Simulation summary

rev-vdW-DF2 on r2SCAN+rVV10 geometries run on amorphous InGaZnO4, reaction In-O + HCl → In-Cl + H-O of one molecule with one In-O bond, at one 2.2 Å bond picked as typical, with the attacked In bonded to 5 O, and the leaving O to 2 Zn and 2 In at angles of 103°, 104° and 105° to the bond (remark: the same calculation in r2SCAN+rVV10 missed its lab check on reaction energies; a learned potential made the glass; other bonds change too; the search is unsure in glasses with a metal; the molecule falls apart with no barrier) finished: reaction energy (from the free gas and the empty glass, negative if favourable) = 1.05 eV
RPBE//rev-vdW-DF2 run on elementary step CH3NC(CH2)N* → CH2CN* + CH3N* over Al/Cu-terminated η2-CuAl(001) with lattice axes ordered b < c < a (remark: not checked against measurements) finished: reaction energy (each species adsorbed separately) = 0.28 eV
optB88-vdW//rev-vdW-DF2 run on dissociation of adsorbed Ir(cyclo[CCHCHCHCH]) into Ir* and cyclo[CCHCHCHCH]* on Ir(100) (remark: this method puts whole depositions too far uphill; an adsorbate's ring lies on the surface, and has nearly left its metal) finished: reaction energy (each species adsorbed separately) = 0.17 eV
RPBE//rev-vdW-DF2 run on CCCCC(ads) → CCCC(ads) + C(ads) on mixed-terminated (Al/Co) CoAl(110) (remark: not checked against measurements) finished: reaction energy (each species adsorbed separately) = -0.23 eV
r2SCAN+rVV10 run on TiSi2O6 glass, reaction Ti-O + NH3 → Ti-NH2 + H-O of one molecule with one Ti-O bond, one bond selected for low product energy, r = 2.18 Å, CN(attacked Ti) = 6 O, CN(leaving O) = 3 Ti, angles to the bond at the leaving atom 92° and 98° (remark: this method missed its lab check on reaction energies; a learned potential made the glass; other bonds change too; the search is unsure in glasses with a metal) finished: reaction energy (from the free gas and the empty glass, negative if favourable) = -1.06 eV
HSE06-D3(BJ)//r2SCAN+rVV10 with a ωB97M-V cluster correction run on β-Si3N4(0001) with NH2 at 6.0 × 10¹⁴ cm⁻² and NH at 6.0 × 10¹⁴ cm⁻², reaction N-Si(SiCl3)Cl2* + NH2 → N-Si(SiCl3)Cl(NH2)* + Cl (ligand's substitution by a radical; following N-H* + Si2Cl6 → N-Si(SiCl3)Cl2* + HCl; the grafted Si is bonded to one NH of the surface; SiCl3 = trichlorosilyl), computational cell spanning 1.50 nm^2 (remark: not checked against measurements) finished: reaction energy (from the separated reactants to the separated products) = -0.03 eV
rev-vdW-DF2 run on reaction AlH2(Me-amd)* → AlH(Me-amd)* + H* on Al/Cu-terminated θ-CuAl2(101), Me-amd: N,N'-dimethylacetamidinate (remark: this method puts whole depositions too far uphill) finished: reaction energy (each species adsorbed separately) = -0.13 eV
rev-vdW-DF2 run on SiIOCH(CH3)2* fragmentation step giving CH3CH(CH3)O* + SiI* on a Ti5Si3(0001) slab with an Si/Ti mixed termination (remark: not checked against measurements; the program warned about an electronic state) finished: reaction energy (each species adsorbed separately) = -0.75 eV
ωB97M-V//r2SCAN+rVV10 run on (110) MgF2 surface, ligand transfer F* + Al(CH3)3 → CH3* + AlF(CH3)2, which hands CH3 to a top Mg atom (originally bonded to 5 F; already with 1 CH3 in place of as many F), in-plane supercell area: 1.58 nm2 (remark: not checked against measurements; the product has a lower form) finished: reaction energy (from the separated reactants to the separated products) = 1.98 eV
RPBE//rev-vdW-DF2 run on surface step Zr(CH3CH(CH2)CH3)Cl3* → ZrCl3* + CH3CH(CH2)CH3* on ZrAl3(110) (D023 structure, Al-terminated) (remark: this method puts whole depositions too far uphill) finished: reaction energy (each species adsorbed separately) = 0.06 eV
RPBE//rev-vdW-DF2 run on the reaction SiH2Cl2* → SiHCl2* + H* on Ru/Si-terminated CsCl-type RuSi(110) precovered with 3.1 PF3 per nm², 0.97 nm² cell (remark: not checked against measurements; it may split as it lands) finished: reaction energy (each species adsorbed separately) = -0.08 eV
RPBE//rev-vdW-DF2 run on reaction Al(EtCp)Cl* → Al(EtCp)* + Cl* on Al/Ru-terminated RuAl(110) (remark: this method puts whole depositions too far uphill; an adsorbate's ring lies on the surface, and has nearly left its metal) finished: reaction energy (each species adsorbed separately) = -0.15 eV
rev-vdW-DF2 on r2SCAN+rVV10 geometries run on amorphous LaAlO3, reaction Al-O + H2 → Al-H + H-O of one molecule with one Al-O bond, at one 1.71 Å bond picked for a low product, with the attacked Al bonded to 4 O, and the leaving O to 1 Al and 2 La at angles of 128° and 130° to the bond (remark: the same calculation in r2SCAN+rVV10 missed its lab check on reaction energies; a learned potential made the glass; other bonds change too; the search is unsure in glasses with a metal; the molecule splits at another bond first; the attacked bond doesn't fully break) finished: reaction energy (from the free gas and the empty glass, negative if favourable) = 0.03 eV
r2SCAN+rVV10//rev-vdW-DF2 run on decomposition of SiH2Cl2* to SiHCl2* + H* over silicon-terminated CoSi2(111) with preadsorbed cobalt (5.4 atoms/nm²), periodic surface cell of 1.12 square nanometres (remark: not checked against measurements; may include the slab's own magnetism; an adsorbed state may be short-lived; it may split as it lands) finished: reaction energy (each species adsorbed separately) = -0.25 eV
r2SCAN on r2SCAN+rVV10 geometries run on a-SiC:H with 42 at.% H (modeled as Si40C44H60), reaction Si-CH3 + CH3OH → Si-OCH3 + CH4 of one molecule with one Si-CH3 bond, at one typical 1.88 Å bond of the attacked SiC4 unit, leaving-group C attached to 3 H and 1 Si, its other bonds at 106°, 108° and 120° to this one (remark: the same calculation in r2SCAN+rVV10 missed its lab check on reaction energies; the glass is a bond-switching model) finished: reaction energy (from the free gas and the empty glass, with the by-product removed to the gas, negative if favourable) = -1.24 eV
rev-vdW-DF2 run on reaction H2* → 2 H* on Ni-terminated δ-Ni2Si(100) (axes b < a < c) precovered with 5.7 SiCl per nm², periodic surface cell of 1.05 square nanometres (remark: not checked against measurements) finished: reaction energy (each species adsorbed separately) = -0.16 eV
rev-vdW-DF2 run on decomposition of Si3H8* to SiH3SiHSiH3* + H* over silicon-terminated NiSi2(111) with preadsorbed nickel (15.6 atoms/nm²), periodic surface cell of 1.15 square nanometres (remark: not checked against measurements; an adsorbate has partly split; it may split as it lands; the surface itself rearranges; an adsorbed state may be short-lived) finished: reaction energy (each species adsorbed separately) = 0.42 eV
HSE06-D3(BJ)//r2SCAN+rVV10 run on otherwise hydrogen-terminated diamond(111), reaction SiH2(g) → SiH2* (addition to dangling bonds; the Si atom bridges the two sites) at two neighbouring top atoms (bare C and bare C), 0.88 nm² simulation cell (remark: not checked against measurements; a structure isn't fully relaxed; its electronic state is in doubt) finished: reaction energy (from the separated reactants to the product) = -4.42 eV
r2SCAN+rVV10//rev-vdW-DF2 run on reaction ScCp2Cl* → Sc(cyclo[CCHCHCHCH])CpCl* + H* on Sc/Si-terminated ScSi(010) (axes c < a < b) (remark: this method puts whole depositions too far uphill) finished: reaction energy (each species adsorbed separately) = -0.61 eV
PBE0-D3(BJ) on r2SCAN+rVV10 geometries run on amorphous SiO2 with one OH group to six Si (modelled as Si36O75H6), reaction Si-O + H2S → Si-SH + H-O of one molecule with one Si-O bond, at one 1.63 Å bond picked for a low transition state, with the attacked Si bonded to 4 O, and the leaving O to 2 Si at an angle of 136° to the bond (remark: the same calculation in r2SCAN+rVV10 missed its lab check on reaction energies; the glass is a bond-switching model) finished: reaction energy (from the free gas and the empty glass, negative if favourable) = 0.30 eV
HSE06-D3(BJ)//r2SCAN+rVV10 run on clean (001) surface of anatase TiO2, etch step *Ti + *OH + HBr(g) → *Ti-Br + H2O(g) (HBr turning OH into H2O; once the site has reacted with 1 HBr), in-plane supercell area: 1.28 nm2 (remark: not checked against measurements; other bonds change too; the surface is metastable, as it has a lower form) finished: reaction energy (from the separated reactants to the separated products, at the best site found) = -0.32 eV
RPBE//rev-vdW-DF2 run on splitting of surface-bound SiH3Cl into surface-bound SiH2Cl and one hydrogen adatom on the Si termination of C54-TiSi2(111) precovered with N(CH3)2 at an areal density of 3.7 nm⁻², periodic surface cell of 1.36 square nanometres (remark: not checked against measurements; an adsorbed state may be short-lived; it may split as it lands; the layer rearranges into a higher form than its reference, and a lower one may exist) finished: reaction energy (each species adsorbed separately) = 0.16 eV
RPBE//r2SCAN+rVV10 run on H-Ge(111) surface with each top Ge atom singly terminated, etch step (*Ge)2GeH2 → the surface without it + GeH2(g) (GeH2 leaving; once the site has reacted with 1 H2), lateral cell size: 1.25 nm² (remark: r2SCAN+rVV10 missed its lab check on desorption; includes the relief of any strain from the step before) finished: reaction energy (to the separated products) = 2.13 eV
RPBE//r2SCAN+rVV10 run on (111)-oriented Si with 100% of its top-layer atoms carrying one OH apiece, etch step (*Si)3Si(OH) + HCl(g) → (*Si)2SiCl(OH) + *SiH (HCl breaking the Si-Si back bond), lateral cell size: 1.15 nm² (remark: not checked against measurements) finished: reaction energy (from the separated reactants to the product) = 0.65 eV, reaction energy (from the separated reactants to the product, at the best site found) = 0.47 eV